Simulation summary

PET-OMat-S (machine-learned potential) predicts that CsKBrI in R3m has a Voigt–Reuss–Hill shear modulus of 5.26 GPa, a Hill-averaged Young's modulus of 13.47 GPa, a C$_{11}$ of 16.25 GPa, a C$_{12}$ of 6.26 GPa, a C$_{13}$ of 7.92 GPa and a C$_{33}$ of 15.69 GPa.
SCAN+rVV10 gives LiZrRuSb in F-43m an E$_f$ of -0.78 eV atom⁻¹.
HISS+SOC predicts that Ga$_3$AlAsSbP$_2$ in Pmm2 has a calculated E$_{gap}$ of 1.48 eV.
LDA gives CoTeI in Pmmn (2 GPa) an average volume per atom of 23.6 Å³ per atom.
In the lab, unstrained BAs (F-43m) shows a smallest direct gap of 4.12 eV (298 K, ellipsometry). HSE06 predicts that cubic BAs (+5.4% shear deformation between [110] and [001]) has a calculated smallest direct gap of 3.356 eV.
EAM (force field) predicts that AuNi3 in Pm-3m has an average volume per atom of 12.4 Å³ per atom.
PBEsol gives Mn$_2$Pb$_3$Se$_2$Te$_3$ in R3m (remark: not the ground state) an E$_f$ of -0.24 eV atom⁻¹.
mBEEF gives SrCu$_2$Ga in C2/m an E$_f$ of -0.33 eV atom⁻¹.
LDA+SOC gives Zr2SSeTe2 in P3m1 a DOS within ~0.4 eV of E$_F$ of 0.352 states/eV per atom.
PBEsol predicts that Ni$_3$Co$_4$Ge$_2$ in P-3m1 has a net spin moment of 0.50 μB per atom.
PBEsol gives YSc3S4 in Pm-3m a ρ of 4.050 g/cm^3, a mean nearest-neighbour distance of 2.623 Å, a cell length a of 5.246 Å, an average bond length from Y to its 6 closest atoms of 2.623 Å and an average bond length from Sc to its 6 closest atoms of 2.623 Å.
r2SCAN gives Pd$_4$Se in P-42$_1$c (+3.6% strain along the [001] axis, no transverse cell relaxation) a mean nearest-neighbour distance of 2.478 Å, a shortest Se–neighbor distance in the first coordination shell of 2.478 Å and a longest Se bond length in the first coordination shell of 2.557 Å.
optB88-vdW gives TiTaRu$_4$Al$_2$ in P4/mmm an E$_f$ of -0.76 eV atom⁻¹.
PET-OMat-S (machine-learned potential) predicts that Heusler TiCo2Al in Fm-3m has a lowest zone-center optical phonon frequency (negative if imaginary) of 219.6 cm⁻¹.
SCAN gives MgPtPd2 in P4/mmm (remark: doubtful) a mean Fermi velocity ⟨v$_F$⟩ of 3.675 10⁵ m/s.
r2SCAN predicts that YV$_2$Sn$_2$ in I4/mmm (remark: without LO-TO splitting) has a maximum zone-center phonon frequency (no LO-TO splitting) of 263 cm⁻¹.